Simulation summary

We ran DFT (r2SCAN) on Sb at a substitutional site complexed with P at a substitutional site in diamond-cubic Ge [Fd-3m] (lowest-energy configuration for each charge state) and found that its defect relaxation volume for q = 0 is 9.7 Å³, its strain derivative of the formation energy in charge state 0 under tensile biaxial strain in the (001) plane is -57 meV/%, its lowest slope of formation energy vs. tensile strain among defect orientations, uniaxial stress along [110], charge 0 is -57 meV/% and its strain sensitivity of the defect formation energy under [110] uniaxial tensile stress, signed maximum over orientations (q = 0) is 1 meV/%. We ran r²SCAN+rVV10 on a 5-atom Pd cluster adsorbed on Si(111) whose top Si atoms each carry one CH3 (lowest-energy geometry found, no chemical reaction with the support) (remark: this method missed its lab check; an atom lies within the surface; the lowest form lies wholly beneath the top layer; rests on an intact structure that is metastable against reacting with the surface; the flat form isn't level) and found that its binding energy per atom relative to free atoms (positive = bound) is 3.75 eV.